Pt2SeTe3 (space group P1) was studied in WC, where its DOS within ~0.4 eV of EF equals 0.349 states/eV per atom.
Within PET-OMat-S (machine-learned potential), CrGaO3 (space group R32) (+2.25% (0001) biaxial strain) is found to have a strain-induced change in total energy of 11.67 meV/atom and a half-trace of the in-plane stress tensor (compression negative) of 8.055 GPa.
Within RPBE, LaScTiBiO6 (space group Pm) (remark: doubtful) is found to have a DOS within ~0.2 eV of EF of 0.043 states/eV per atom.
A 2D sheet of Ga4N3Cl3 (+2% uniaxial strain along the shortest lattice vector) was studied in PET-OMat-S+D3(BJ) (machine-learned potential), where its strain-induced change in total energy equals 4.114 meV/atom and its uniaxial stress (tension positive) equals 2.417 N/m.
Within GGA-PBE, FeCoP (space group Amm2) is found to have a net magnetic moment μ of 0.7 μ_B/atom.
Within r²SCAN, SbNb2PO10 (space group Pm) is found to have a ΔHf of -2.2 eV per atom.
Within SevenNet-l3i5 (machine-learned potential), HfSi2 (space group Immm) (remark: doubtful: it relaxed to a cell whose proportions differ from the given one's by over 8%; without LO-TO splitting) is found to have a maximum zone-center phonon frequency (no LO-TO splitting) of 391 cm⁻¹.
Mn3CuAs2 (space group P4mm) (uniaxially strained by +2.4% along [110]) was studied in GGA-PBEsol, where its cell volume per atom equals 13 Å³/atom.